Ti3NbGa (P21/m, #11) by DFT (r2SCAN) -> plasma frequency 2.28 eV, rms Fermi velocity 1.92 ×10⁵ m/s, resistivity times mean free path 20.0 ×10⁻¹⁶ Ω m², lowest plasma frequency 2.08 eV, highest plasma frequency 2.44 eV, resistivity times mean free path along best axis 17.8 ×10⁻¹⁶ Ω m²